First-principles data

r2SCAN+U+rVV10 gives Fe3OCl6 in P-1 a D$_{calc}$ of 3.17 g/cm³.
r2SCAN meta-GGA gives ordered Na$_{0.4}$Li$_{0.6}$N$_{3}$ in C2/m, No. 12 a D$_{calc}$ of 1.90 g/cm³.
DFT (PBE) predicts that AlPd$_{5}$Sm in P4/mmm, No. 123 has a D$_{calc}$ of 9.61 g/cm³, an E$_{hull}$ (compound itself excluded from the hull) of 81 meV/atom and a total density of states (TDOS) at E$_{F}$ of 0.29 per eV per atom.
r2SCAN+D4 predicts that TiI2F2 in Immm, no. 71 (no spin) has a D$_{calc}$ of 4.01 g/cm³.
r2SCAN+rVV10 gives GeO2 in P-3m1 a D$_{calc}$ of 5.38 g/cm³, an E$_{hull}$ (compound itself excluded from the hull) of 192 meV/atom and an E$_{coh}$ of 4.96 eV per atom. Experimentally, GeO2 (phase not stated) has a cohesive energy of 5.01 eV per atom (heats of formation). Experimentally, GeO2 (α, tetragonal, P42/mnm) has a density of 6.239 g/cm³ (293 K).
r2SCAN meta-GGA predicts that cubic MnRbCl$_{3}$ has a D$_{calc}$ of 3.22 g/cm³, an E$_{hull}$ (compound itself excluded from the hull) of -13 meV/atom and an E$_{coh}$ of 3.50 eV per atom. In the lab, MnRbCl3 (hexagonal, hexagonal BaTiO3 type, P63/mmc) shows a density of 3.1 g/cm³ (immersion).
r2SCAN meta-GGA predicts that Li2CoVO4 in R-3m has a D$_{calc}$ of 4.68 g/cm³, an E$_{hull}$ (compound itself excluded from the hull) of 86 meV/atom and an E$_{coh}$ of 5.14 eV per atom.
DFT (PBE) predicts that LuSrCsCl$_{6}$ in R3, No. 146 has a D$_{calc}$ of 3.09 g/cm³, an E$_{hull}$ (compound itself excluded from the hull) of 34 meV/atom and an E$_{coh}$ of 3.99 eV per atom.
r2SCAN+rVV10 gives SnAlCuSe$_{4}$ in I$\bar{4}$, No. 82 a D$_{calc}$ of 5.07 g/cm³, an E$_{hull}$ (compound itself excluded from the hull) of 11 meV/atom and an E$_{coh}$ of 3.76 eV per atom.
r2SCAN meta-GGA gives Ga$_{4}$CoCuS$_{8}$ in C2, No. 5 a D$_{calc}$ of 3.84 g/cm³, an E$_{hull}$ (compound itself excluded from the hull) of 52 meV/atom, an E$_{coh}$ of 3.80 eV per atom and a total density of states (TDOS) at E$_{F}$ of 0.23 per eV per atom.
DFT (PBE) gives Ta2AlB6 in P6/mmm a D$_{calc}$ of 9.31 g/cm³, an E$_{hull}$ (compound itself excluded from the hull) of 35 meV/atom, an E$_{coh}$ of 6.77 eV per atom and a total density of states (TDOS) at E$_{F}$ of 0.24 per eV per atom.
DFT (PBE) gives CrB-type YSi a D$_{calc}$ of 4.48 g/cm³, an E$_{hull}$ (compound itself excluded from the hull) of -86 meV/atom, an E$_{coh}$ of 5.23 eV per atom and a total density of states (TDOS) at E$_{F}$ of 0.53 per eV per atom. In experiments on YSi (Cmcm), the density is 4.5 g/cm³ (Bf).